monoclinic Li$_4$HfZrO$_6$ (space group C2, monoclinic) by PBE → m$_e$* 0.76 m_e
monoclinic LaY$_2$LuO$_6$ (space group Cm, monoclinic) by PBE → m$_e$* 1.38 m_e
rhombohedral CdHgZr$_2$S$_6$ (space group R32, rhombohedral) by PBEsol → m$_e$* 0.39 m_e
monoclinic ordered Hf$_{0.5}$Zr$_{0.5}$Cl$_4$ (space group P2, monoclinic) by r2SCAN+D3(BJ) (remark: doubtful) → m$_e$* 6.09 m_e
Mg8Si3Ge (space group Pm-3m) by r2SCAN → m$_e$* 0.23 m_e
tetragonal PbSrHf$_2$O$_6$ (space group P4/mmm, tetragonal) by r2SCAN (remark: doubtful) → m$_e$* 0.81 m_e
monoclinic Sc$_6$Al$_3$InN$_{10}$ (space group Pm, monoclinic) by PBEsol (remark: doubtful) → m$_e$* 0.43 m_e
epsilon-GaSe, ultrathin sheet, 2 layers by PBE+D3(BJ) → m$_e$* 0.14 m_e